Calculated properties

BaPbTi2O6 (P4/mmm), at 15 GPa | optB88-vdW | computed minimum vertical band gap: 2.008 eV
PdCoGe (P63/mmc) | LDA (remark: not the ground state) | net magnetic moment μ: 0.13 μB/atom